Simulation summary

crystal & space group & system & method & remark & result \\
\hline
B-doped InGaZnO4 (R3m, 6.25% of Ga sites, 7.7×10²⁰ cm⁻³) & - & crystal with Ga and Zn in separate layers, periodic array of neutral dopants, at the undoped r2SCAN lattice, site symmetry m & r2SCAN meta-GGA & not checked against measurements & average distance from B to its nearest neighbors 1.882 angstrom; shortest nearest-neighbour bond length at the boron atom 1.478 angstrom; largest first-shell B–neighbor separation 3.286 angstrom; displacement Δr of B relative to the host lattice site 0.46 angstrom; mean undoped-host bond length at the substitution site 1.932 angstrom; average linear lattice strain if the cell were allowed to relax -0.296 % \\
Ge & - & substitutional Sb complexed with a monovacancy, at the measured lattice, charge 0, spin 1/2, about Cs symmetry, nucleus: Ge with 4 Ge at 2.45 to 2.46 Å, 4.09 Å from the atom with the most spin, mean of 2 alike & HSE06 hybrid DFT & the isotropic part lacks core polarization & smallest-magnitude principal value of the ⁷³Ge hyperfine tensor -12.6 MHz; ⁷³Ge hyperfine principal value A2 (ordered by magnitude) -13.0 MHz; principal ⁷³Ge HFCC of greatest magnitude -19.0 MHz \\
α-cristobalite SiO2(101) with a single-silanol density of 4.9 nm⁻² & - & band of the torsion of OH bonded to Si (one mode per cell) at the reacting site before the step O-HfCl(OH)2* + H2O → O-Hf(OH)3* + HCl (earlier: HfCl4 binds at O-H and loses Cl as HCl, then H2O replaces the grafted group's Cl with OH, releasing HCl (twice)), 1.6 nm² cell & GGA-PBEsol & such values missed their lab check in r2SCAN+rVV10 & harmonic vibrational wavenumber ν̃ 861 cm⁻¹ \\
free-standing rutile (P42/mnm) GeO2(110) slab with 6 cation layers & - & 2×1 cell, bare, doped with 2 Y for Ge and 1 O vacancy per 36 Å² cell, dopants in the outermost cation layer & PBEsol on r²SCAN+rVV10 geometries & not checked against measurements & solution energy (taking up bixbyite Y2O3 and giving off rutile GeO2) -0.005 eV per Y; change in the vacuum level difference across the slab relative to the undoped slab (surface closer to the dopants minus surface farther away) -0.55 eV \\
SiClI2(ads) → SiI2(ads) + Cl(ads) on NiSi(010) (Ni/Si termination, b < a < c) & - & - & r²SCAN+rVV10//rev-vdW-DF2 & the same calculation in rev-vdW-DF2 missed its lab check & forward barrier Ea,fwd, referenced to the adsorbed reactant 0.50 eV \\
a-InGaO (In:Ga = 2:1) & - & O atom (bonded to 2 In and 2 Ga at 1.91 to 2.33 Å), defect-free, quenched sample 8 & LAK on r²SCAN geometries & such values missed their lab check; a learned potential made the glass & ¹⁷O quadrupole coupling constant (C_Q) 1.48 MHz \\
Hf/Ag(111) (single adatom, B step, triangular microfacet) & - & - & transition-state theory on RPBE with r²SCAN+rVV10's prefactor & the same calculation in r2SCAN+rVV10 missed its lab check on barriers; the adatom is metastable, as it's lower once it enters or rearranges the surface & step-edge diffusion hop rate per path along the lower side of the step at 25 °C 1.6e+10 s⁻¹; step-edge diffusion hop rate per path along the lower side of the step at 100 °C 4.1e+10 s⁻¹ \\
oxygen-vacancy–hydrogen complex near the interface of a-SiO2-capped β-Ga2O3(-201) & - & 1.0 Å into the β-Ga2O3 from interface 1 & HSE06 hybrid DFT & one site in one model; the passivant doesn't stay bonded at the defect; its depth differs with its charge & total spin magnetisation in charge state +1 0.00 μB; shortest bond length of the H atom, to O, charge state +1 0.976 angstrom; Q(H) from IAO analysis, charge state +1 0.40 e \\
HCHO* → CH2* + O*, Al/Cu-terminated η2-CuAl(001), axes b < c < a & - & - & harmonic transition-state theory on optB88-vdW//rev-vdW-DF2 & the same calculation in rev-vdW-DF2 missed its lab check on barriers & log10(k1/s⁻¹), forward step, T = 200 °C 4.8; log10(k1/s⁻¹), forward step, T = 300 °C 6.3; log10(k1/s⁻¹), forward step, T = 400 °C 7.3; log₁₀(k_−1/s⁻¹), reverse step, per site with θ = 1 for each reacting adsorbate, T = 300 °C -2.1; log10 of the reactive sticking coefficient at 300 °C 0.0 \\
TiN(111) with NH adsorbed at 100% of the lattice positions that the next N atoms would occupy & - & I atom (no bond to the surface; accepting 3 H bonds from N; one of 2 alike) of reacted SiH2I2 (split into SiH2 (on N) and 2 × I (with no bond to the surface)), coverage 1.08 per nm² & PBEsol ΔSCF on r²SCAN+rVV10 geometries & not checked against measurements; an idealized termination; other products may be lower; a charge-transfer final state, so the main line may lie higher & I 3d5/2 binding energy shift relative to I bonded to Si in gas-phase SiH2I2 (work function of the adsorbate-free surface added) -6.21 eV \\
[Nb(SO4)(OH)3(H2O)2](aq) + HSO4⁻(aq) + H⁺(aq) ⇌ [NbO(HSO4)(SO4)(H2O)3](aq) + H2O & - & ligand, in any protonation state: sulfate & r²SCAN-D4/SMD//B3LYP-D4 with 12 explicit outer waters & not checked against measurements, and ωB97M-V/SMD's mean absolute error on binding constants is 2.5 log units & log10 equilibrium constant (25 °C) -8.0 \\
diffusion of the interstitial H along the Σ7 (321)[-111] symmetric tilt grain boundary in diamond-cubic Si & - & charge 0 & r2SCAN meta-GGA & not checked against measurements; a filled level lies in the conduction band, so the defect's own charge may not be the cell's & lowest-direction migration energy relative to bulk 0.61 eV; migration barrier in the easiest direction minus the bulk's, plus the segregation energy -0.40 eV \\
MgO & - & interstitial O, net spin 1 μB at charge -1 and 0 μB at charge -2 & r²SCAN + one-dimensional multiphonon theory with HSE06 coupling & one charge is never the lowest (negative U); the carrier changes its orbital on the way; one vibration describes it poorly; such values missed their lab check badly, and real capture can be far faster & direct multiphonon electron capture cross-section at 300 K, charge state -1 1.9e-21 cm² \\
a-Ga2O3 & - & O atom (bonded to 3 Ga; 3.85 Å from the defect) at interstitial H (charge +1; as a hydroxyl; nearest metals Ga at 2.5 Å, Ga at 2.5 Å, Ga at 2.7 Å, Ga at 2.9 Å and Ga at 3.1 Å) & LAK on r²SCAN geometries & such values missed their lab check; a learned potential made the glass & ¹⁷O quadrupole coupling constant (C_Q) 6.10 MHz \\
MgZnO2 (Pmc21) with Mo on 3.12% of the Mg sites (6.6×10²⁰ cm⁻³) & - & ordered alloy, periodic array of neutral dopants, at the undoped r2SCAN lattice, site symmetry 1, no spin-orbit coupling & LAK on r²SCAN geometries & the same calculation in HSE06 missed its lab check; another form is close in energy, and other methods may prefer it & calculated dopant-induced band-gap change ΔEg between host-derived band edges 0.012 eV \\
a-InZnO (In:Zn = 2:1) & - & In atom (bonded to 6 O; 2.56 Å from the defect) at interstitial H (charge -1; as a hydroxyl; nearest metals Zn at 2.5 Å, In at 2.6 Å, In at 2.6 Å, Zn at 2.7 Å and In at 2.9 Å) & r2SCAN meta-GGA & not checked against measurements; a learned potential made the glass; it may ionize in a larger cell; metals trap two of the electrons, and in HSE06 such forms are almost never as stable as charge +1; includes a lasting rearrangement of the glass; without the cell's charged background, about 0.2 eV higher per unit of positive charge; with the core hole its sign may differ & initial-state indium 1s core-electron binding energy minus its mean value in the film without defects -0.07 eV; In 1s binding energy shift without final-state effects, relative to the same atom in the absence of the defect 0.31 eV \\
a-InZnO (In:Zn = 1:3) & - & O atom (bonded to 3 Zn; to 4 Zn without the defect; 2.17 Å from the defect) at an O vacancy (charge +2; the missing O was bonded to 4 Zn; nearest metals Zn at 1.9 Å, Zn at 2.1 Å, Zn at 2.4 Å, Zn at 2.9 Å and Zn at 2.9 Å) & HSE06 on r²SCAN geometries & such values missed their lab check; a learned potential made the glass & ¹⁷O quadrupole coupling constant (C_Q) 3.73 MHz \\
H-covered GaN(0001) surface with (2×2) periodicity and N adatoms & - & neutral Sb atom on N's site, 1.05 nm² cell & rev-vdW-DF2//r²SCAN+rVV10 & r2SCAN+rVV10 missed its lab check; includes a rearrangement of the surface & L6-to-adatom-site segregation energy, negative if favourable -5.56 eV; segregation energy, 6th atomic layer → 2nd atomic layer (negative = favourable) -6.17 eV; segregation energy from the sixth to the fourth atomic layer, negative if favourable -0.51 eV \\
gaseous GaH2(OMe) & - & name: dihydrido(methoxo)gallium & G0W0@ωB97X-D3(BJ)//ωB97X-D3(BJ) & not checked against measurements & binding energy of occupied level 2 counted down from the HOMO, degenerate levels counted once 10.8 eV; binding energy of occupied level 3 counted down from the HOMO, degenerate levels counted once 11.7 eV; binding energy of occupied level 4 counted down from the HOMO, degenerate levels counted once 13.9 eV; binding energy of occupied level 5 counted down from the HOMO, degenerate levels counted once 15.2 eV; binding energy of occupied level 6 counted down from the HOMO, degenerate levels counted once 16.5 eV; binding energy of occupied level 7 counted down from the HOMO, degenerate levels counted once 21.9 eV \\
m-ZrO2 & - & Al at the Zr position complexed with Ta at the Zr position, charge +1, spin 1/2, about C1 symmetry, nucleus: O with 1 Al at 2.07 Å and 2 Zr at 2.31 to 2.36 Å, with the most spin & r²SCAN on HSE06 geometries & a lower, rearranged state exists; in a test radical the isotropic part was over 25% off the all-electron value & ¹⁷O isotropic hyperfine coupling constant -96.8 MHz; electron–nuclear dipolar coupling constant T for ¹⁷O (A∥ = A_iso + 2T) -119 MHz \\
interstitial O near the interface of amorphous Al2O3 on amorphous InGaZn4O7 & - & 6.7 Å into the amorphous InGaZn4O7 from interface 1, bonded to 2 O at charge +2, bonded to 1 Ga + 1 In + 2 Zn at charge -2 & HSE06 hybrid DFT & one site in one model; a metastable level; the glass itself may hold the carrier; this method missed its lab check & defect level (-1/-2) above EV of a-InGaZn4O7 0.99 eV; separation between the amorphous InGaZn4O7 conduction-band edge and the -1/-2 trap level, EC − Et 1.49 eV; defect level (-1/-2) above EV of a-Al2O3 0.65 eV; separation between the amorphous Al2O3 conduction-band edge and the -1/-2 trap level, EC − Et 4.79 eV \\
Si2N2O & Cmc21 & Al on Si's site next to B on Si's site, charge 0, spin 1, about C1 symmetry, nucleus: O with 1 B at 1.44 Å and 1 Si at 1.63 Å, 2.42 Å from the atom with the most spin & PBEsol on HSE06 geometries & - & ¹⁷O isotropic hyperfine coupling constant -10.7 MHz; electron–nuclear dipolar coupling constant T for ¹⁷O (A∥ = A_iso + 2T) 3.98 MHz; ¹⁷O CQ -5.90 MHz; ∫(ρ↑ − ρ↓) dV over the atom's Voronoi cell 0.097 electrons \\
SiO2/Si(001) interface (model 2) & - & Si dangling bond (backed by three Si, a model of the Pb1 centre) near the interface, 1.1 Å into the Si from interface 2, total charge 0, reaction: Si• + HF → Si-F + H & r²SCAN+rVV10 + transition-state theory with a kT/h prefactor & one path at one site in one model; the released atom ends up bonded, not free; an end point may not be fully relaxed; not checked against measurements & common logarithm of the forward rate coefficient in s⁻¹, with zero-point correction, at 125 °C -1.0; common logarithm of the forward rate coefficient in s⁻¹, with zero-point correction, at 400 °C 4.9 \\
ZrSiO4 (amorphous) & - & one Kr atom & r²SCAN on r²SCAN+rVV10 geometries & not checked against measurements; a learned potential made the glass; in some cells what the saddle joins is unconfirmed & median of ETS − E_gas for permeation over 5 cells (TS: highest point of the easiest path through the glass, gas: free-gas reference state) 3.57 eV; 5-cell median of the bottleneck energy on the easiest diffusion path through the glass, relative to the most stable site 3.11 eV \\